[HSE06 on r2SCAN+rVV10 geometries] nonpolar o-phase (Pbcn) HfO2 (010) film with 6 layers of metal ions and vacuum on both sides, indexed on a 4.9 × 5.7 × 5.2 Å cell, with 1 H2O taken up on each face per 25 Å² cell (remark: this method missed its lab check; it may have no barrier to the lower form; sensitive to the arrangement of H; only metastable; the k-mesh can miss a band edge): IP (bulk VBM, average of both sides) = 7.99 eV
[r2SCAN+rVV10] free-standing (011) slab of antipolar orthorhombic (Pbca) Hf0.5Zr0.5O2 with 12 cation layers, indexed on a 10.0 × 5.2 × 5.1 Å cell, Hf and Zr in alternate planes, bare (remark: not checked against measurements; the k-mesh can miss a band edge): ionization energy (IE) on the side with the higher vacuum energy = 6.64 eV, IP (surface with the lower vacuum level) = 6.51 eV, electron affinity (EA) at the higher-vacuum-level face = 2.45 eV, electron affinity relative to the lower of the film's two vacuum levels = 2.33 eV, calculated band gap (counting any surface states) = 4.19 eV
[one-shot HSE06 on r2SCAN+rVV10 orbitals and geometries] nonpolar o-phase (Pbcn) ZrO2 (011) film with 7 layers of metal ions and vacuum on both sides, indexed on a 5.0 × 5.6 × 5.2 Å cell, bare (remark: this method missed its lab check; the Pbcn crystal isn't quite a minimum; it may have no barrier to the lower form; only metastable; the k-mesh can miss a band edge): IP (bulk VBM, average of both sides) = 7.20 eV
[r2SCAN+rVV10] a free-standing (10-10) film of 5 cation layers cut from hexagonal (P-3m1) La2O3, indexed on a 3.9 × 3.9 × 6.1 Å cell, bare (remark: the same calculation in HSE06 missed its lab check; the k-mesh can miss a band edge): IE from the bulk valence band edge (higher-E_vac face) = 5.68 eV, ionization energy (IE) from the bulk VBM to the lower of the two faces' vacuum levels = 5.65 eV